Computed values

compound & case & theory & remark & result \\
\hline
free-standing (001) slab of monoclinic (P21/c) HfO2 with 3 cation layers & bare & r²SCAN+rVV10 & not checked against measurements; it may have no barrier to the lower form; only metastable & in-plane surface stress τ in the direction of the 5.09 Å cell vector (positive in tension) 2.27 N/m; surface stress τ transverse to the 5.09 Å unit-cell edge (τ > 0 tensile) 2.08 N/m; magnitude of the surface shear stress along the 5.09 Å cell edge 4.11 N/m \\
SiHCl3* → SiCl3* + H* on the Si/Ti-terminated C54-TiSi2(131) surface (lattice parameters a < b < c) & - & rev-vdW-DF2 & not checked against measurements & reaction energy for separately adsorbed reactants and products -1.33 eV \\
bare (0001) face of ruthenium & reaction Ru(EtCp)(NC4H4) → Ru(EtCp)* + NC4H4* (Ru(EtCp)(NC4H4) = (ethylcyclopentadienyl)(pyrrolyl)ruthenium) at a full inhibitor layer of acetic acid (bound by AcOH → C2H3O2* + ½ H2; 7.6 per nm²), 1.57 nm² cell & rev-vdW-DF2//r²SCAN+rVV10 & not checked against measurements; a structure isn't fully relaxed; a surface atom is drawn up, over an unknown barrier; from a constrained structure, not a true saddle; its electronic state is in doubt; the inhibitors move aside, over an unknown barrier & apparent activation energy relative to the separated reactants 7.67 eV; ΔE‡ (from the adsorbed state) 8.13 eV; TS energy on the inhibited surface relative to that on the uninhibited surface, each at its best site 10.84 eV \\
SiO2(101) surface (α-cristobalite) bearing 4.9 OH/nm² as single silanols & reaction O-Si(nPr)(OMe)2* + H → O-Si(OMe)2* + C3H8 (ligand's removal by a hydrogen atom; following O-H* + Si(nPr)(OMe)3 → O-Si(nPr)(OMe)2* + MeOH; the grafted Si is bonded to one O of the surface), 1.63 nm² cell & r²SCAN+rVV10 & - & d(H–C) at the TS (bond formed) 1.42 Å; d(Si–C) at the TS (bond cleaved) 2.16 Å; lower bound on the imaginary frequency of the transition state 1187 cm⁻¹ \\
AlI3* → AlI2* + I* on Al/Rh-terminated RhAl(110) & - & optB88-vdW//rev-vdW-DF2 & this method puts whole depositions too far uphill; a pose with a barely broken bond is lower & reaction energy for separately adsorbed reactants and products -0.25 eV \\
the gas-phase dissociative electron attachment e⁻ + Co(CO)2(NO) → Co(CO)(NO)⁻ + CO & - & B2GP-PLYP-D3(BJ)//ωB97X-D3(BJ) & not checked against measurements & thermodynamic threshold (T = 0 K) 0.10 eV \\
4H-carborundum & Y dopant on a Si site, on the 2a site with 4 C neighbours at a mean 1.88 Å & HSE & - & shortest Y–C separation, defect charge +1 2.21 Å; Y off-site displacement, q = +1 0.23 Å; shortest Y–C separation, defect charge 0 2.20 Å; Y off-site displacement, q = 0 0.19 Å; shortest Y–C separation, defect charge -1 2.20 Å; Y off-site displacement, q = -1 0.08 Å \\
Si2H6 adsorbed on the clean Ti(0001) surface & coverage 0.84 per nm², reacted: split into Si2H2 (on Ti) and 4 × H (on Ti), 4 Si-H bonds opened & vdW-DF2 & the same calculation in r2SCAN+rVV10 missed its lab check & reactive adsorption energy from the gas (negative if exothermic) -5.51 eV \\